Calculated properties

compound  space group  method  remark  top zone-centre optical mode [cm-1]
AgNi2Si  P4/mmm, No. 123  DFT-PBEsol  without LO-TO splitting  356
N4Nb2TaTi  P4mm, No. 99  PET-OMat-S (machine-learned potential)  without LO-TO splitting  581
TiNbSi  P-62m  PET-MAD-S 1.6 (machine-learned potential)  without LO-TO splitting  461
TiCrC  R3m  DFT-PBEsol  without LO-TO splitting  719
C2CrSc2  C2/m, No. 12  MACE-MPA-0 (machine-learned potential)  without LO-TO splitting  677
La2PtAl6Si4  R-3m  PET-OMat-S (machine-learned potential)  without LO-TO splitting  365
CaGe3V  P63/mmc, No. 194  DFT-PBEsol  without LO-TO splitting  299
Cd3Hg2S4Te  Imm2, No. 44  Stillinger-Weber (force field)  without LO-TO splitting  374